Simulation summary

r²SCAN+rVV10 run on PF3 adsorbed on hydroxylated α-cristobalite SiO2(101) with 4.9 single Si–OH groups per nm², adsorbed without dissociation, 0.61/nm² (remark: this method missed its lab check) finished: binding energy to the surface (negative if bound) = -0.33 eV